{"formula": "rhombohedral LaAlO3", "case": "Y incorporated on the La sublattice", "xc": "DFT (r2SCAN)", "Q_Bader(Y), q = 0 [e]": 2.26}